DFT results

| crystal | space group | system | theory | remark | result |
|---|---|---|---|---|---|
| reduced-density amorphous InGaZnO4 (ρ = 4.75 g cm⁻³) | - | O atom (bonded to 2 In, 1 Ga and 1 Zn; 3.70 Å from the defect) at an O vacancy holding one H (charge -1; as H on metal; the missing O was bonded to 1 In, 1 Ga and 1 Zn; nearest metals Zn at 1.6 Å, Ga at 2.0 Å, In at 2.5 Å, Ga at 3.2 Å and Zn at 3.7 Å) | r²SCAN | not checked against measurements; a learned potential made the glass; metals trap two of the electrons, and in HSE06 such forms are almost never as stable as charge +1; without the cell's charged background, about 0.2 eV higher per unit of positive charge; with the core hole its sign may differ | O 1s binding energy shift without final-state effects, relative to the O average in the defect-free film -0.15 eV; O 1s binding energy shift without final-state effects, relative to the same atom in the absence of the defect -0.43 eV |
| monoclinic ZrHfO4 | Pc | nitrogen in an interstitial position, polar orthorhombic phase, Hf and Zr in alternate (001) planes, charge +2, spin 1/2, about C1 symmetry, nucleus: N with 2 O at 1.31 to 1.37 Å, 1 Zr at 2.16 Å and 1 Hf at 2.37 Å, part of the defect and with the most spin | r²SCAN on HSE06 geometries | in a test radical the isotropic part was over 25% off the all-electron value | ¹⁴N Fermi contact hyperfine constant 51.5 MHz; axial part b of the ¹⁴N hyperfine interaction (A∥ = a_iso + 2b) 36.2 MHz |
| tetragonal Al3Ru2 | I4/mmm | oxygen in an interstitial position, most stable site, O taken from H2O with release of H2 | RPBE on rescaled r²SCAN geometries | not checked against measurements | solution energy without ZPE correction 1.60 eV; dissolution energy with r2SCAN zero-point correction 1.40 eV |
| hybrid organosilica glass (SiCOH) with CH2 substituted for one in four bridging oxygens (simulation cell Si32C16O48H32) | - | reaction Si-C + NH3 → Si-NH2 + H-C of one molecule with one Si-C bond, at one 1.88 Å bond picked for a low transition state, with the attacked Si bonded to 1 O and 3 C, and the leaving C to 2 H and 2 Si at angles of 103°, 112° and 120° to the bond | transition-state theory on r²SCAN+rVV10 | not checked against measurements; the glass is a bond-switching model; may be several orders of magnitude too high; no tunnelling or back reaction | log10 of the reaction rate constant k in s⁻¹ at 25 °C, starting from the molecular precursor state beside the bond 1.7; log₁₀ of the pseudo-first-order rate constant per bond in s⁻¹, in equilibrium with gas at 1 bar and 25 °C -21.5 |